First-principles data

Crystal	Space group	Case	Functional	Remark	Result
CaV2O5	Pmmn	Sc substituting for V, 1 in 8	hybrid DFT (HSE06)	doubtful: the result may owe much to the strain of another method's geometry	theoretical widest gap near the Fermi level 1.061 eV; theoretical gap between filled and empty levels 1.061 eV
Sr<sub>4</sub>FePtO<sub>8</sub>	Cmmm	-	DFT (r2SCAN)	-	formation energy -2.34 eV/atom
Co<sub>2</sub>Pd(10-10) surface	P-62m	slab thickness = 15.5 Å	DFT (r2SCAN)	-	surface energy 1.89 J/m2
ordered Sr<sub>3</sub>Si<sub>0.75</sub>Ge<sub>0.25</sub>O	Pm	-	DFT-PBEsol	doubtful: the gap is so narrow that the bands may be inverted	hole mass (harmonic mean over directions) 0.144 m_e
CaCuO<sub>2</sub>	Cmmm	point defect V<sub>Cu</sub><sup>0</sup> (4-fold site), 32-atom simulation cell	DFT-PBEsol	-	density of states within about 0.4 eV of the Fermi level 0.293 states/eV per atom
PtAg<sub>2</sub>(100) surface	P2/m	slab thickness = 13.8 Å	DFT (r2SCAN)	-	density of states within about 0.2 eV of the Fermi level 0.394 states/eV per atom
ordered In<sub>0.75</sub>Ga<sub>0.25</sub>P<sub>0.25</sub>Sb<sub>0.75</sub>	Cm	-	SevenNet-l3i5 (machine-learned potential)	-	bulk modulus 43 GPa
LaPt<sub>3</sub>Sb	I4mm	-	r2SCAN+SOC	-	density of states within about 0.4 eV of the Fermi level 0.486 states/eV per atom
PbSn<sub>2</sub>HgTe<sub>4</sub>	P2/m	point defect In<sub>Sn</sub> (site 2 of 2), 12.5% In doping	DFT (r2SCAN)	-	density of states within about 0.4 eV of the Fermi level 0.336 states/eV per atom
Sn2Ge5Si9	P1	neutral Si vacancy (site 2 of 9), 32-atom cell, from the pure elements	optB88-vdW	doubtful: it includes the strain energy of another functional's geometry	formation energy 1.08 eV
SiTe	Cmc21	sheet, 2 layers	rVV10	-	cleavage energy 0.42 J/m2
MoMnGaN	P-3m1	point defect Mn<sub>Ga</sub><sup>0</sup>, 32-atom cell, chemical potentials of the pure elements	DFT (LDA)	doubtful: it includes the strain energy of another functional's geometry	formation energy 0.88 eV
Hf3TiC4	C2/m	Mg substituting for Ti, 1 in 6	DFT (r2SCAN)	-	substitution energy 4.55 eV
MgCr<sub>2</sub>Te<sub>4</sub>	Fd-3m	point defect Mg<sub>Cr</sub><sup>0</sup>, 28-atom cell, chemical potentials of the pure elements	MACE-MPA-0 (machine-learned potential)	-	formation energy -0.87 eV
ordered Si<sub>0.5</sub>Sn<sub>0.5</sub>(001) surface	I2<sub>1</sub>3	3.6-Å-thick slab passivated with hydrogen	DFT-PBEsol	-	electron affinity 3.11 eV
strontium monofluorophosphate (SrPO<sub>3</sub>F)	P2<sub>1</sub>/c	(001) slab, slab thickness = 10.3 Å	hybrid DFT (HSE06)	-	ionization potential 7.93 eV
GaAl4P2As3	Cm	Ge substituting for Al (site 3 of 4), 1 in 12	hybrid DFT (HSE06)	-	theoretical widest gap near the Fermi level 1.791 eV; theoretical gap between filled and empty levels 0.000 eV
B<sub>4</sub>P<sub>2</sub>AsSb	Cm	-	hybrid DFT (HSE06)	-	theoretical smallest direct gap 1.659 eV
CaTcF6	Fm-3m	(001) surface, 8.3 Å film	DFT (LDA)	-	surface energy 0.37 J/m2
TiW	R3	point defect H<sub>i</sub><sup>0</sup>, 32-atom simulation cell	r2SCAN+D3(BJ)-ATM	doubtful: the average over energy may be far from the value at the Fermi level itself, and can even change the other way	density of states within about 0.4 eV of the Fermi level 0.892 states/eV per atom
ordered Ba<sub>0.5</sub>Sr<sub>0.5</sub>O	P4/mmm	-	SG4	-	bulk modulus 82 GPa
ordered Sr<sub>1.5</sub>Ca<sub>0.5</sub>Zn	P4/mmm	point defect V<sub>Ca</sub><sup>0</sup>, 24-atom cell, chemical potentials of the pure elements	hybrid DFT (HSE06)	doubtful: it includes the strain energy of another functional's geometry	formation energy 0.90 eV
Ag<sub>6</sub>Cu(11-20) surface	R-3	slab thickness = 7.5 Å	DFT-PBEsol	-	surface energy 1.24 J/m2
Ir2NiGe4	C2/m	-	BEEF-vdW	doubtful: it includes the strain energy of another functional's geometry	formation energy -0.19 eV/atom